Calculated properties

Crystal	Space group	Case	Theory	Remark	Highest Γ-point phonon frequency [cm-1]
B2 nickel monoaluminide	-	under +3% shear between [110] and [001]	r2SCAN meta-GGA	without LO-TO splitting	330
stannite-type copper zinc germanium sulfide	-	uniaxial strain ∥ [001]: +2.4%	DFT-LDA	without LO-TO splitting	372
Si3Ge5	Pmm2	-	r2SCAN meta-GGA	without LO-TO splitting	475
Ca2SF2	P-3m1	under +4.5% shear between [0001] and [1-100]	DFT (PBEsol)	without LO-TO splitting	330
InAu2Sb	R-3m	+2.4% uniaxial strain along [1-100]	r2SCAN meta-GGA	without LO-TO splitting	124
Zr2Ir3Cd2	R-3m	-1.2% uniaxial strain along [1-100]	DFT (PBEsol)	without LO-TO splitting	207
Ti2Mg	Cmcm	-	r2SCAN meta-GGA	without LO-TO splitting	304
ZnHgCd2S4	Pmm2	-	DFT (PBEsol)	without LO-TO splitting	307